Simulation summary

| crystal | space group | functional | remark | result | measured |
|---|---|---|---|---|---|
| Si0.8125Ge0.1875/Si0.5Ge0.5 heterojunction, strained to Si0.75Ge0.25 (001) | - | HSE06 with spin–orbit coupling | - | electron barrier from the first layer into the second 0.193 eV; hole barrier from the first layer into the second -0.298 eV; theoretical first layer's gap 1.01 eV; theoretical second layer's gap 0.902 eV | - |
| Ho2PtAl3 | P63/mmc | DFT (r2SCAN) | - | volume 19 Å³ per atom | - |
| TaSi2 on a Si(111) substrate | - | r²SCAN with HSE06 band edges | - | electron barrier 0.487 eV; hole barrier 0.632 eV | TaSi2 on Si: Schottky barrier for electrons = 0.59 eV (n-type), Schottky barrier for holes = 0.52 eV (p-type) |
| Pm-3m TiRu(110) on Fm-3m MgO(100) | - | r²SCAN+rVV10 with HSE06 band edges | this method failed a lab check: a barrier's change between two metals on one substrate | electron barrier 2.93 eV; hole barrier 3.77 eV | - |
| ErAs on GaP(001) | - | r²SCAN with HSE06 band edges | this method failed a lab check: a barrier's change between two contacts on one III–V crystal; this method failed a lab check: a barrier's change between two nitrides or other such compounds on Si or Ge; 4f levels left out | electron barrier 1.05 eV; hole barrier 1.18 eV | - |
| Cmc21 Al4CO4(010) on P42/mnm TiO2(100) | - | r²SCAN+rVV10 with HSE06 band edges | - | valence offset (film less substrate) 0.825 eV; conduction offset (film less substrate) 2.66 eV | - |
| Al2OZr6 | Fm-3m, #225 | DFT (r2SCAN) | - | shear modulus 47 GPa; Young's modulus 125 GPa | - |
| Tl(0001)/single-layer MoSSe (Se side down) contact | - | r²SCAN+rVV10 with HSE06 band edges | this method failed a lab check: a barrier's change between two contacts, against spectra | electron barrier 0.450 eV; hole barrier 1.50 eV | - |
| Co2Si(100) (Pnma) grown on TaN(10-11) (P-6m2), lattice match 3 | - | r²SCAN+rVV10 | - | work of separation 5.08 J/m²; shortest distance across 1.90 Å; contact potential 0.221 eV | - |
| LiGa(100) (Fd-3m) grown on AlN(10-10) (P63mc) | - | r²SCAN+rVV10 | - | shortest distance across 1.91 Å; interface dipole -0.165 eV | - |
| Y(0001)/single-layer MoS2 contact | - | r²SCAN+rVV10 | - | unrelaxed work of separation 1.95 J/m²; spacing 2.30 Å; work function of the contact 3.35 eV; change of vacuum level on adding the sheet 1.38 eV | - |
| a-ScYO3/4H-SiC | - | r²SCAN with hybrid band edges | a learned potential made the glass | hole barrier 2.40 eV | - |
| BN(0001) (P63/mmc)/CaGa4O7(20-1) (C2/c) interface | - | r²SCAN+rVV10 with HSE06 band edges | - | valence offset (film less substrate) 0.163 eV; conduction offset (film less substrate) 1.20 eV | - |
| In0.25Ga0.75As/In0.3125Al0.5Ga0.1875As on In0.25Ga0.75As(001) | - | HSE06 with spin–orbit coupling | - | electron barrier from the first layer into the second 0.473 eV; hole barrier from the first layer into the second 0.248 eV; theoretical first layer's gap 0.883 eV; theoretical second layer's gap 1.60 eV | - |
| CaF2(111) (Fm-3m)/CaMoO4(112) (I41/a) interface | - | r²SCAN+rVV10 with HSE06 band edges | - | valence offset (film less substrate) -0.874 eV; conduction offset (film less substrate) 3.80 eV | - |
| C(0001) (P63/mmc)/KH(100) (Fm-3m) interface | - | r²SCAN+rVV10 with HSE06 band edges | this method failed a lab check: a barrier's change between two metals on one substrate | electron barrier 3.97 eV; hole barrier 0.540 eV | - |